Calculated properties

When a Si atom (bonded to 2 Si at 2.36 to 2.48 Å and 1 Ge at 2.39 Å; 2.1 Å from the defect's centre; 6.3 Å into the Si0.5Ge0.5 from the interface) at a Si vacancy (charge 0; 7.7 Å into the Si0.5Ge0.5 from the interface) in a stack of heteroepitaxial Si<sub>0.5</sub>Ge<sub>0.5</sub> on Si(001) constrained to the substrate's in-plane lattice constant is calculated with r2SCAN ΔSCF on HSE06 geometries (remark: atoms' shifts narrowly missed their lab check; one small model of the interface; the frozen core made Si's shifts 12% too large in test molecules), the Si 2p core-level shift (CLS) referenced to the same atom in the defect-free cell is 0.01 eV.